bare Mo(110) slab, hexafluoroacetylacetone (enol) adsorbed, A = 1.12 nm² per cell / r2SCAN+rVV10 / minimum C(molecule)–Mo(surface) distance 2.16 angstrom / minimum O(molecule)–Mo(surface) distance 2.10 angstrom / maximum relative elongation of the molecule's O–C bonds on adsorption 14 % / Bader charge of the adsorbate -1.72 e